Within RPBE, a dangling bond of Si3≡Si• type near the Si(001)/HfO2 interface (0.7 Å into the Si from interface 2, the lower (001) face of Si against HfO2, total charge 0, reaction: Si-H + HCl → Si-Cl + H2) (remark: one path at one site in one model; not checked against measurements) is found to have a ΔE of reaction, isolated reactants to isolated products of -0.34 eV.

a Ga DB backed by three N atoms near the interface of Si3N4 with the polar faces of GaN (0.6 Å into the GaN from interface 1, the Ga face, (0001), of GaN against Si3N4, total charge 0, reaction: Ga• + HF → Ga-F + H) was studied in RPBE (remark: one path at one site in one model; an end point may not be fully relaxed; not checked against measurements), where its ΔE of reaction, isolated reactants to isolated products equals 0.86 eV.

Within LC-ωPBE, a Si dangling bond (backed by two O and one Si) near the interface of SiO2 on Si0.75Ge0.25(110) strained to Si (1.4 Å into the amorphous SiO2 from interface 1, total charge 0, reaction: Si• + H2 → Si-H + H) (remark: one path at one site in one model; the same calculation in HSE06 missed its lab check) is found to have a ΔE of reaction, isolated reactants to isolated products of 0.62 eV.

Within LC-ωPBE, a Ga dangling bond (backed by three As) near the interface of Al2O3 on In0.5Ga0.5As(110) (0.8 Å into the In0.5Ga0.5As from interface 2, the lower (110) face of In0.5Ga0.5As against Al2O3, total charge 0, reaction: Ga• + H2 → Ga-H + H) (remark: one path at one site in one model; may include a change elsewhere in the stack; not checked against measurements) is found to have a ΔE of reaction, isolated reactants to isolated products of 1.21 eV.

a Si dangling bond (backed by two Si and one O) near the interface of HfO2/nitrided SiO2 on Si(001) (0.4 Å into the Si from interface 4, the lower (001) face of Si against SiO2, total charge 0, reaction: Si• + H2 → Si-H + H) was studied in RPBE (remark: one path at one site in one model; the same calculation in HSE06 missed its lab check), where its ΔE of reaction, isolated reactants to isolated products equals 1.09 eV.

A Si dangling bond (backed by three Si, a centre of the Pb family) near the interface of interface model 3 of SiO2 on Si(001) (0.9 Å into the Si from interface 1, total charge 0, reaction: Si• + H2 → Si-H + H) was studied in RPBE (remark: one path at one site in one model; the same calculation in HSE06 missed its lab check), where its ΔE of reaction, isolated reactants to isolated products equals 1.31 eV.

a Ge-centred dangling bond with Si₂Ge back-bonds near the SiO2/Si0.25Ge0.75(001) interface with Si0.25Ge0.75 at its own relaxed lattice constant (1.4 Å into the Si0.25Ge0.75 from interface 1, total charge 0, reaction: Ge• + H2 → Ge-H + H) was studied in r2SCAN+rVV10 (remark: one path at one site in one model; the same calculation in HSE06 missed its lab check), where its ΔE of reaction, isolated reactants to isolated products equals 1.53 eV.

Within RPBE, a Si dangling bond with three C back bonds near the interface of SiO2 on 4H-SiC{0001} polar faces (0.8 Å into the 4H-SiC from interface 1, the Si face, (0001), of 4H-SiC against SiO2, total charge 0, reaction: Si• + HCl → Si-Cl + H) (remark: one path at one site in one model; not checked against measurements) is found to have a ΔE of reaction, isolated reactants to isolated products of 2.36 eV.